Computed values

When the reaction AlH(OH)(g) + e⁻ → AlH⁻(g) + OH(g) is calculated with PBE0-D3(BJ)//ωB97X-D3(BJ) (remark: not checked against measurements), the E_th (thermochemical, 0 K) is 3.70 eV. When the gas-phase electron-impact dissociative ionization (CF3)2CHOH + e⁻ → OH⁺ + CF3CHCF3 + 2e⁻ (parent molecule: hexafluoroisopropanol) is calculated with PBE0-D3(BJ)//ωB97X-D3(BJ), the E_th (thermochemical, 0 K) is 16.86 eV.